Ba3AgSb2O9 in P-3m1, neutral Ag-on-Sb antisite, 45-atom cell | r²SCAN (remark: doubtful: a missing or small moment may come from starting with too little spin, or none) | density of states within about 0.4 eV of the Fermi level: 0.192 states/eV per atom